Calculated properties

We ran r2SCAN meta-GGA on the Si_Ga–Cd_Ga pair in 3C-GaP (in its lowest form at each charge) (remark: not checked against measurements) and found that its lowest principal value of the force dipole tensor at defect charge q = 0 (positive when it dilates the crystal) is 2.4 eV, its intermediate eigenvalue of the elastic dipole tensor in charge state 0 (positive for lattice expansion) is 2.9 eV and its largest eigenvalue of the defect force-dipole tensor at charge 0 (positive when the defect expands the lattice) is 3.1 eV.

When the O_i–Y_Al pair in corundum (Al2O3) (charge +1, C1 symmetry, atom: the defect's O, with 1 O, 1 Al and 1 Y as neighbours) is calculated with r2SCAN meta-GGA, the largest eigenvalue of the on-site force-constant matrix (all other atoms held fixed) is 40.5 eV/Å², the intermediate principal value of the onsite force-constant tensor Φ_ii (all other atoms clamped) is 19.9 eV/Å² and the minimum principal value of the onsite force-constant tensor Φ_ii (all other atoms clamped) is 7.86 eV/Å².

When an O atom (bonded to 3 In and 1 Zn at 2.03 to 2.22 Å) in amorphous 3:1:1 indium-gallium-zinc oxide (defect-free, quenched sample 8) is calculated with LAK on r2SCAN geometries (remark: such values missed their lab check; a learned potential made the glass), the oxygen-17 quadrupolar coupling C_Q is 2.17 MHz.

We ran r2SCAN molecular dynamics on the recoil ejection of ZrBr2 from the surface of (-111) surface of monoclinic ZrO2, originally clean, then Br-substituted (O replaced by 2 Br, 5.3 per nm²) (kick along the outward normal to the group ZrBr2 as a whole, which has 2 Zr-O and 2 Zr-Br bonds to the surface and whose Zr lies 1.93 Å below the highest atom, 1.33 nm² cell at 0 K) (remark: not checked against measurements; it probably comes clear as an ion, and the cost of making it neutral is counted; may be off, as the trajectory didn't conserve energy well) and found that its outward kinetic energy left to the fragment of 1 Zr, 3 Br and 1 O once it has escaped (estimated after a recoil of 12.04 eV) is 0.53 eV.

When the aqueous cleavage of the Ga-O bond of Ga(OH)2(H2O)-OSn(OH)3 (a cluster model of an oxide of In, Ga, Zn or Sn, such as IGZO or ITO) by water (3 further explicit waters, in pure water, hydrolysis) is calculated with PBE0-D3(BJ)/SMD//B3LYP-D4 (remark: this method missed its lab check; the change with temperature is unreliable; the metal has fewer neighbors than in many solids, so may react far more easily than its film; the metal may hold too few waters; ωB97M-V's barriers on metals are below measured ones; forms with a further bridge, which can be much lower, were left out), the log10(k_Eyring/s⁻¹) per bond at 80 °C in pure water is 8.5 and the log10(k_Eyring/s⁻¹) per bond at 160 °C in pure water is 9.4.

When the recoil ejection of S from the surface of surface obtained by adding 18.2 S atoms per nm² to bare Cu(111) (kick along the outward normal to the S atom, which has 3 S-Cu bonds to the surface and is outermost, 0.66 nm² cell at 0 K) is calculated with PBEsol on r2SCAN geometries (remark: the same calculation in r2SCAN missed its lab check on differences between elements' cohesive energies), the energy cost of removing a neutral sulfur atom with all atomic positions fixed is 5.10 eV.

We ran PBEsol on r2SCAN+rVV10 geometries on a capacitor stack at 0 V (film: wurtzite Zn0.67Mg0.33O (0001), both electrodes: Ru (0001)) (8 cation planes thick, ordered alloy with zigzag chains of the rarer cation, hcp Ru strained to fit the film, abrupt single-domain model) (remark: the same calculation in r2SCAN+rVV10 missed its lab check; a band edge is near the Fermi level in r2SCAN+rVV10, so carriers may spill into the film; includes any change in the interface's bonding) and found that its n-type Schottky barrier for P away from the electrode relative to P toward it is -0.95 eV.

We ran CCSD(T)//ωB97X-D3(BJ) on the gas-phase dissociative electron attachment e⁻ + GaMe3(OMe2) → GaMe3⁻ + Me2O (remark: not checked against measurements) and found that its 0 K thermochemical threshold energy is 0.70 eV.

When interstitial H (charge 0; as H on metal; nearest metals Zn at 1.7 Å, In at 2.1 Å, In at 2.5 Å, Zn at 2.9 Å and Zn at 3.0 Å) in amorphous oxide of In and Zn in the atomic ratio 1:2 is calculated with HSE06 hybrid DFT (remark: not checked against measurements; a learned potential made the glass; the structure isn't a minimum in HSE06), the ΔE vs. mean of neighbouring charge states (positive if this form is never stable, hydride at -1 only) is 2.25 eV.

We ran r2SCAN+rVV10 on a loss peak (mostly the umbrella of CH3 bonded to C; the higher in wavenumber of 2 such) in the infrared difference spectrum (after less before, reacting groups only, field normal to the surface, 20 cm-1 line width) of the step Et* + H* → C2H6 (earlier: C2H6 dissociates at a bond to H) on clean Mo(110) surface (1.1 nm² cell) (remark: not checked against measurements; the product may have lower forms) and found that its lost infrared intensity, normalised to one cell and quoted for a single line of matching height is 3.7 km/mol.

We ran r2SCAN on HSE06 geometries on the Va_O–W_Hf pair in monoclinic HfO2 (charge +2, spin 1, on the O site with 3 Hf at a mean 2.08 Å, about C1 symmetry, nucleus: O with 1 W at 2.02 Å and 3 Hf at 2.17 to 2.39 Å, 2.02 Å from the atom with the most spin) and found that its ¹⁷O C_Q is -2.30 MHz and its atomic spin population (Voronoi partitioning) is 0.095 electrons.

We ran RPBE//r2SCAN+rVV10 on the etch step (*N)2(*NH)SiF + HF(g) + H2O(g) → (*N)(*NH)SiF2 + *NH + H2O(g) (HF breaking the Si-N back bond (to *N), with H2O as the proton's relay) on β-Si3N4(0001) terminated with 6.0 NH2/nm² and 6.0 NH/nm² (1.50 nm² cell) (remark: not checked against measurements; a better way to the gas may need less) and found that its product desorption energy is 0.18 eV.

When AlI3 on Al/Sc-terminated Al3Sc(111) with 2.5 Me-amd nm⁻² preadsorbed (2.03 nm² cell, Me-amd: N,N'-dimethylacetamidinate) is calculated with RPBE//rev-vdW-DF2 (remark: the same calculation in rev-vdW-DF2 missed its lab check on clean surfaces; an adsorbed state may be short-lived; it may split as it lands), the adsorption energy E_ads (negative = bound) is -0.30 eV.

When Ga migration by the vacancy mechanism in OsAl [Pm-3m] (on Al's site, paired with a vacancy of Al, rich limits set by the pure elements or spontaneous vacancies, ignoring other compounds) is calculated with PBEsol on r2SCAN geometries (remark: the same calculation in r2SCAN missed its lab check; an upper bound; diffusion in real samples may be far faster), the E_a for diffusion, equilibrium c_v, Os-rich is 5.99 eV and the E_a for diffusion, equilibrium c_v, Al-rich is 6.69 eV.

We ran r2SCAN meta-GGA on an O atom (bonded to 1 In, 1 Ga and 1 Zn; 2.08 Å from the defect) at interstitial H (charge +1; as a hydroxyl; nearest metals Ga at 2.3 Å, Zn at 2.5 Å, In at 2.6 Å, Ga at 3.0 Å and In at 3.2 Å) in amorphous In-Ga-Zn oxide (In:Ga:Zn = 2:3:1) (remark: not checked against measurements; a learned potential made the glass; without the cell's charged background, about 0.2 eV higher per unit of positive charge; with the core hole its sign may differ) and found that its initial-state O 1s core-level binding energy shift relative to the O average in the defect-free film is 0.09 eV and its change in the atom's initial-state O 1s binding energy on introducing the defect is 0.28 eV.

When the band of the O-H stretch of hydrogen-bonded OH bonded to Si (one mode per cell) at the reacting site after the step O-SiMe3* + ZrCl4 → O-ZrCl3* + SiMe3Cl (earlier: SiMe3(NMe2) binds at O-H and loses NMe2 as HNMe2) on (101)-oriented alpha-cristobalite SiO2 with 4.9 Q3 Si-OH surface sites per nm² (1.6 nm² cell) is calculated with r2SCAN+rVV10 (remark: not checked against measurements; the product may have lower forms), the IR intensity per cell with the field normal to the surface is 120 km/mol.

When a surface O atom (bonded to 3 Y, and to Mo of the adsorbate; 0.4 Å above the adsorbate-free surface's top heavy atom) beside reacted MoF6 (split into F5Mo (on O and Y) and F (on Y)) on bare bixbyite Y2O3(111) (coverage 0.52 per nm²) is calculated with HSE06 ΔSCF on r2SCAN+rVV10 geometries (remark: its lab check passed, but had no case like this; other products may be lower; less sure, as electrons probably drifted into a level that the hole pulls down), the O 1s core-level binding energy (CLBE, from the surface's pre-adsorption vacuum level, aligned to one measured peak) is 536.76 eV and the O 1s CLS relative to the substrate component is 3.01 eV.

When Rh(100) with adsorbed CH3 is calculated with rev-vdW-DF2, the change in zero-point energy upon adsorption is 0.1 eV, the Bader net charge Q_ads is -0.17 e, the work-function difference between the surface with and without the adsorbate, one adsorbate per 1.16 nm² is -0.24 eV and the top harmonic vibrational frequency of the adsorbed species is 3013 cm-1.

When an O vacancy near the interface of orthorhombic HfO2(100) on amorphous SiO2 (0.3 Å into the orthorhombic HfO2 from interface 2, total charge +1, reaction: H in the O vacancy → the vacancy + H on a nearby anion) is calculated with HISS + transition-state theory with a kT/h prefactor (remark: one path at one site in one model; not checked against measurements), the log₁₀ of the forward reaction rate (s⁻¹) including zero-point energy at 125 °C is -17.0, the log₁₀ of the forward reaction rate (s⁻¹) including zero-point energy at 400 °C is -4.6, the log10 of the reverse-reaction rate per second with zero-point vibrational energy correction, 125 °C is -1.5 and the log10 of the reverse-reaction rate per second with zero-point vibrational energy correction, 400 °C is 4.6.

We ran r2SCAN ΔSCF on a vanadium atom occupying a Si lattice site in Si2N2O [Cmc21] (charge +1, atom: O with 1 Si at 1.65 Å and 1 V at 1.73 Å, 1.7 Å from the defect) (remark: such values missed their lab check) and found that its O 1s core-level shift relative to the perfect crystal is 0.31 eV, its initial-state component of the oxygen 1s XPS chemical shift, referenced to the defect-free host is 1.36 eV and its final-state term of the O 1s CLS (referenced to the defect-free bulk) is -1.05 eV.

We ran ωB97X-D3(BJ) on the TS for the abstraction Ga(CH3)3 + NH2 → Ga(CH2)(CH3)2 + NH3 in the gas phase (doublet path) and found that its magnitude of ν_imag is 1580 cm-1, its bond length d_Ga–N of the additional bond between the two reacting species is 2.01 Å, its Mayer bond index of the additional Ga–N bond joining the two reactants is 0.66, its Hirshfeld group charge Q of the atoms originating from the first reactant is 0.10 e and its net spin population on the first reactant fragment is 0.94.

We ran rev-vdW-DF2 on Fe2 cluster adsorbed on Si(111) with 1 ML H (H to top Si atom ratio of 1:1) (lowest form found, including any reaction with the surface) (remark: the same calculation in r2SCAN+rVV10 missed its lab check; an atom lies within the surface; the lowest form lies wholly beneath the top layer; it reacts with the surface, and a lower structure may well be missing) and found that its −E_form per atom of the adsorbed cluster, relative to isolated adatoms (positive = stable) is 0.10 eV, its formation energy per atom with respect to bulk metal is 1.60 eV and its mean adsorption energy per atom relative to free atoms (positive = exothermic) is 3.43 eV.

We ran r2SCAN on r2SCAN+rVV10 geometries on an In atom (in ClHInO; bonded to O and Cl, and to 3 O of the surface) of the adsorbed product of the step O-InCl2* + H2O → O-InCl(OH)* + HCl (earlier: InCl3 monomer binds at O-H and loses Cl as HCl) on a-InGaZnO4 with OH coverage of 6.9 nm⁻² (coverage 0.86 per nm²) (remark: one small patch, and a learned potential made the glass; the surface is metastable, as it has a lower form; the product may have lower forms) and found that its net Bader charge of the indium atom in the ground state is 1.86 e, its Bader charge on core-ionised In, counting the hole's positive charge is 2.26 e and its increase in the adsorbate's Bader electron population with the core hole (an overestimate of the charge transfer) is 0.38.

We ran r2SCAN+rVV10 on barium and molybdenum co-doped tetragonal-phase ZrO2 (P42/nmc), at 3.12% and 3.12% of cation sites, respectively (stress-free, one quasi-random Zr30BaMoO64 cell) (remark: not checked against measurements) and found that its average high-frequency dielectric constant ε_∞ is 5.11.

We ran B3LYP-D4/C-PCM on the second transition state in the aqueous cleavage of the Ti-O bond of Ti(OH)3-OTi(OH)3 (a cluster model of TiO2) by HF (4 further explicit waters, etchant at 1 mol/L, a path on which the metal first binds the new group; at this point: Ti-O breaks) and found that its length of the Ti–O bond to the leaving group is 2.892 Å and its magnitude of the imaginary frequency ν‡ is 60 cm-1.

When a self-supporting (110) sphalerite-type ZnO film (F-43m) containing 10 cation layers (indexed on a 4.5 × 4.5 × 4.5 Å cell, 2×2 cell, with 6 H2O taken up on each face per 58 Å² cell) is calculated with LDA on r2SCAN+rVV10 geometries (remark: not checked against measurements; sensitive to the arrangement of H), the vacuum-level difference ΔE_vac between the two sides (absolute value) is 0.01 eV.

When In on Ga's site next to interstitial N in wurtzite GaN [P63mc] (net spin 1 μB at charge 0 and 0 μB at charge -1) is calculated with r2SCAN meta-GGA (remark: the pair isn't bound at some charges; such values missed their lab check), the luminescence band width at 0 K for capture of a hole by the defect with charge -1 is 0.42 eV.

When S-substituted polar orthorhombic HfO2 (Pca2_1) with S on 6.25% of the anion sites (stress-free, Hf32O60S4 cell, uniform polarization reversal with the polar and spacer layers swapping roles) is calculated with HSE06 on r2SCAN+rVV10 geometries (remark: not checked against measurements; may be too low, as this method's own top may lie elsewhere), the polarization reversal barrier is 64.2 meV per formula unit.

When F randomly substituted for Si in TiSi2 [Fddd] (11.9 per 100 lattice sites, or 18% of the Si sites, atoms at rest, averaged over directions) is calculated with LDA + Kubo-Greenwood on PBEsol geometries (remark: the lattice partly rebuilt itself on relaxing), the residual (zero-temperature) resistivity is 182 uOhm cm and the concentration-normalised residual resistivity of the defects is 15 μΩ cm per % of sites.

When SiCl4 adsorbed on Si-terminated MnP-type RhSi(011) (axes b < a < c) precovered with 10.1 F per nm² (1.58 nm² cell) is calculated with optB88-vdW//rev-vdW-DF2 (remark: the same calculation in rev-vdW-DF2 missed its lab check on clean surfaces; the surface itself rearranges; the layer rearranges into a lower form than its reference; the layer has a lower arrangement that the search missed; may include a further rebuilding of the surface), the adsorption energy E_ads (negative = bound) is -0.64 eV and the shift in adsorption energy vs. the clean surface (positive if weaker) is -0.08 eV.

When the P_Al defect in luzonite Ga0.75Al0.25As [P-43m] (an ordered alloy) is calculated with G₀W₀@r2SCAN + r2SCAN relaxation energies (remark: a charge may not be stable; not converged with the cell's size; not checked against measurements), the (0/-) defect level above the top of the valence band is 1.85 eV.

When a Zn atom (bonded to 4 O at 1.92 to 2.02 Å) (the lower in coupling of 2 such) in amorphous oxide of Ga and Zn in the atomic ratio 1:5 (defect-free, quenched sample 5) is calculated with LAK on r2SCAN geometries (remark: such values missed their lab check; a learned potential made the glass), the C_Q(⁶⁷Zn) is -20.4 MHz.